crystal  symmetry  theory  ΔH_f [eV atom⁻¹]
CsCl-type LuPd  Pm3̄m  SCAN  -1.00